First-principles data

perovskite-phase KNbO3, +2% biaxially strained (111) film, Cm structure; r2SCAN+rVV10 (remark: not checked against measurements); oxygen character of the valence-band-edge states 1; CBM Nb fraction 0.80; CBM O fraction 0.18
cubic La2O3 (Ia-3), B on O's site; r2SCAN with HSE06 band edges (remark: a charge may not be stable); lowest stable charge state -3 e